DFT results

Q: What does PET-OMat-S (machine-learned potential) give for Fe2P-type Pd₂Ge?
A: The highest Gamma-point phonon wavenumber of the calculated cell is 223.2 1/cm.